Simulation summary

Compound  Space group  System  Functional  Remark  Strain perpendicular to the (001) plane [%]
tetragonal ordered Ba0.5Sr0.5TiO3  P4mm  (001) plane strained biaxially by -1.5%  GGA-PBEsol  -  1.905
tetragonal Ca2Cu6P5  I4/mmm  (001) plane strained biaxially by +1%  GGA-PBE  doubtful  -0.851